Calculated properties

compound, symmetry, system, method, remark, γ_surf [J/m²]
ZrMoN2, Pnma, (110) surface, r2SCAN, -, 2.1
Ti3BO, Pnma, (001) surface, PBEsol, -, 2.8
KV₃Te₃(001) slab, P1̄, -, r2SCAN+rVV10, -, 0.3
LaMoN₃(010) slab, C2/c, -, PBEsol, -, 0.9
Ti3SiC2, P63/mmc, (20-21) surface, r2SCAN, -, 2.2
SmGdCrNiSi₄(111) slab, Pmmn, -, r2SCAN, -, 1.5
LiMnCoGe(111) slab, F4̄3m, -, r2SCAN, -, 1.2
Sr2AgHgSnSb, P3m1, (01-11) surface, r2SCAN+rVV10, -, 0.8
BiMn3O6, P-1, (1-10) surface, r2SCAN, -, 0.7
Na₂CoAlO₄(111) slab, P2/c, without spin polarization, r2SCAN, -, 1.5
Ba2Sb2Te5, P21/c, (001) surface, r2SCAN, -, 0.2
Li₃YMn₂Zr₂N₆(010) slab, Cm, -, r2SCAN, perhaps lowered by a distortion, 1.4
TaMn3Pd12, P4/mmm, (114) surface, r2SCAN, -, 1.6
NaIn₃(111) slab, C2/m, -, r2SCAN, perhaps lowered by a distortion, 0.5
YFeSi₂(061) slab, Cmcm, -, r2SCAN, -, 1.2
Fe₈Si(011̄2) slab, R3̄, -, r2SCAN, -, 2.5
NaLi3Hg2O4, Pm, (100) surface, r2SCAN, -, 0.4
BaYCuFeO₅(111) slab, P4/nmm, -, r2SCAN+U, -, 1.1
TcAs₄(111̄) slab, P1̄, -, r2SCAN, -, 0.8
ordered AsTeI₀.₂₅Cl₀.₇₅(101̄7) slab, R3m, -, r2SCAN+rVV10, -, 0.3
FeNi₂(311) slab, Cmcm, -, r2SCAN, -, 2.3
L12 triiron aluminide(221) slab, -, -, r2SCAN, -, 2.4
ThAgSbO(103) slab, P4/nmm, -, r2SCAN, -, 0.9
Ca3TbAlTi3O12, R3, (10-11) surface, r2SCAN, -, 1.1
Fe₃ReO₈(001) slab, P1, -, r2SCAN, may be polar, 0.4
MnFeCo₂Al₃(110) slab, I4mm, -, r2SCAN, -, 2.2
La₃Mg₄Sb₅O₂₁(001) slab, C2, -, r2SCAN+U, -, 2.0
TiRhBi₃(010) slab, Cmmm, -, r2SCAN+rVV10, -, 0.3
NbBeB(0001) slab, P6̄m2, -, r2SCAN, -, 3.9
aluminium phosphate(301) slab, P4/m, -, r2SCAN, perhaps lowered by a distortion, 0.3
CrTc₂O₂F₇(100) slab, C2/c, -, r2SCAN+U, may be polar, 1.0
SnSiSe₃(100) slab, Ibam, -, r2SCAN+rVV10, -, 0.1